We ran r2SCAN and r2SCAN+rVV10 on monoclinic Sr6Se5 in #12 and found that its electronic dielectric constant is 6.71, its ionic dielectric constant is 5.85, its refractive index n is 2.59, its birefringence magnitude is 0.016, its sub-bandgap reflectance is 0.196 and its electronic polarizability α_e is 56.7 Å³ per formula unit.
When cubic TiRuTe in #216 is calculated with r²SCAN, the electronic dielectric constant is 17.2, the ionic dielectric constant is 12.1, the refractive index n is 4.15, the birefringence magnitude is 0.000, the sub-bandgap reflectance is 0.374 and the electronic polarizability α_e is 11.4 Å³ per formula unit.
When rhombohedral K4CdAs2 in #166 is calculated with r2SCAN and r2SCAN+rVV10, the electronic dielectric constant is 4.74, the ionic dielectric constant is 2.99, the refractive index n is 2.18, the birefringence magnitude is 0.413, the sub-bandgap reflectance is 0.137 and the electronic polarizability α_e is 34.8 Å³ per formula unit.
When 27H-SiC is calculated with r²SCAN, the electronic dielectric constant is 6.61, the ionic dielectric constant is 3.32, the refractive index n is 2.57, the birefringence magnitude is 0.041, the sub-bandgap reflectance is 0.194 and the electronic polarizability α_e is 3.21 Å³ per formula unit. In experiments on SiC (6H, P63mc), the refractive index is 2.77. In experiments on SiC (phase not stated), the electronic permittivity is 6.7 (table mostly at 300 K) and the size of the birefringence is 0.043 (visible).
When hexagonal MoSeS in #187 is calculated with HSE, the electronic dielectric constant is 12.1, the refractive index n is 3.48, the birefringence magnitude is 1.437, the sub-bandgap reflectance is 0.306 and the electronic polarizability α_e is 10.9 Å³ per formula unit.
We ran HSE on rhombohedral AlNb3(AsO4)6 in #146 and found that its electronic dielectric constant is 3.19, its refractive index n is 1.79, its birefringence magnitude is 0.024, its sub-bandgap reflectance is 0.080 and its electronic polarizability α_e is 51.3 Å³ per formula unit.
We ran HSE on wesselsite (SrCuSi4O10) and found that its electronic dielectric constant is 2.57, its refractive index n is 1.60, its birefringence magnitude is 0.049, its sub-bandgap reflectance is 0.053 and its electronic polarizability α_e is 17.5 Å³ per formula unit. Measurements on it find a refractive index of 1.63 (wesselsite, at 589 nm, in the basal plane).
When cubic Mn2Sc2O7 in #227 is calculated with PBEsol+U, the electronic dielectric constant is 7.86, the ionic dielectric constant is 18.7, the refractive index n is 2.80, the birefringence magnitude is 0.000, the sub-bandgap reflectance is 0.225 and the electronic polarizability α_e is 18.2 Å³ per formula unit.
We ran HSE on monoclinic AgGa(SeO4)2 in #12 and found that its electronic dielectric constant is 3.11, its refractive index n is 1.76, its birefringence magnitude is 0.045, its sub-bandgap reflectance is 0.076 and its electronic polarizability α_e is 15.7 Å³ per formula unit.
We ran r2SCAN and r2SCAN+rVV10 on ZnBeTe2 in Cm and found that its electronic dielectric constant is 7.27, its ionic dielectric constant is 1.85, its refractive index n is 2.70, its birefringence magnitude is 0.043, its sub-bandgap reflectance is 0.211 and its electronic polarizability α_e is 16.3 Å³ per formula unit.
We ran HSE on InTeSe in P21/c and found that its electronic dielectric constant is 11.6, its refractive index n is 3.40, its birefringence magnitude is 1.085, its sub-bandgap reflectance is 0.297 and its electronic polarizability α_e is 17.1 Å³ per formula unit.
We ran r²SCAN on SrBON in P21/c and found that its electronic dielectric constant is 3.55, its ionic dielectric constant is 6.61, its refractive index n is 1.88, its birefringence magnitude is 0.131, its sub-bandgap reflectance is 0.094 and its electronic polarizability α_e is 5.60 Å³ per formula unit.